DFT results

According to r2SCAN-L, hexagonal TiHfTe$_{2}$ in P$\bar{6}$2m, #189 (remark: doubtful: it includes the strain energy of another functional's geometry) has an E$_{mix}$ (ref. TiTe and HfTe, both P$\bar{6}$m2) of 12.41 meV atom⁻¹.